First-principles data

trigonal Zn₅HgSe₄Te₂ (P31m) by MACE-MPA-0 (machine-learned potential) => maximum zone-centre phonon frequency ω_max of the modelled cell 198.8 cm^-1, energy of mixing ΔE_mix (reference states: Hg₃Se₂Te and Zn₃Se₂Te, both in space group P31m) 3.744 meV/atom